- titanium sulfide Ti2S [P63/mmc, No. 194]: optB88-vdW E_form -1.17 eV/atom
- Ba4SiGeO8 [Pmn21, No. 31]: PET-OMat-S (machine-learned potential) lowest zone-centre optic mode frequency (negative when imaginary) 11.09 cm-1
- BeHg2ZnTe4 [R3m], +1.2% biaxial strain in the (10-10) plane: HSE06 calculated minimum direct band gap 0.705 eV, energy relative to the unstrained structure 2.231 meV atom⁻¹, half-trace of the in-plane stress tensor (compression negative) 0.972 GPa
- Ir2RhZn [Pmm2]: r2SCAN average volume per atom 13.9 Å3/atom
- gallium aluminum antimonide GaAl5Sb6 [C222, No. 21]: r2SCAN mass density 4.406 g/cc, mean nearest-neighbour (NN) spacing 2.669 angstrom, cell length a 6.171 angstrom, cell length b 18.51 angstrom, c-axis length 6.171 angstrom, mean bond length between the Sb site and its 4 nearest neighbours 2.672 angstrom
- BaSe2S [P-421m, No. 113], uniaxial strain ε = -2% along [100]: HSE06 average volume per atom 28.0 Å3/atom
- tetragonal SiS2 [I-42d, No. 122]: OFR2 calculated minimum direct band gap 3.216 eV
- Ga2PSb [Cm, No. 8]: PBEsol+D3 (remark: doubtful: it includes the strain energy of another functional's geometry) E_form -0.22 eV/atom
- CdMg3S4 [R-3m]: PBEsol (remark: without LO-TO splitting) highest Γ-point phonon frequency 374 cm-1
- lead tin iodide Pb2SnI6 [R-3m, No. 166]: LDA (remark: without LO-TO splitting) highest Γ-point phonon frequency 151 cm-1
- Sn3Pb3C4Ge2 [Cm, No. 8]: BEEF-vdW E_form 0.90 eV/atom
- barium lutetium oxide Ba3Lu4O9 [R32, No. 155], +1.8% shear deformation between [11-20] and [1-100]: r2SCAN mean nearest-neighbour (NN) spacing 2.267 angstrom, shortest bond length from O to its first coordination sphere 2.146 angstrom, longest O–neighbour distance in the first coordination sphere 2.367 angstrom
- Rb2CdF2I2 [I4/mmm], -1.5% biaxial strain in the (001) plane: CAM-B3LYP calculated bandgap energy 6.37 eV
- Sr-Co-Ir-Au compound Sr8CoIrAu2 [I4/mmm, No. 139]: r2SCAN+SOC DOS near EF (about ±0.4 eV) 0.632 states/eV per atom, largest magnitude of the atomic orbital moment μL 0.064 μB
- Cu-Pd-Al compound CuPd2Al4 [Cmmm, No. 65]: optB88-vdW E_form -0.57 eV/atom
- Y-Zn-Ga compound YZn2Ga2 [I4/mmm, No. 139]: N12 DOS near EF (about ±0.2 eV) 0.244 states/eV per atom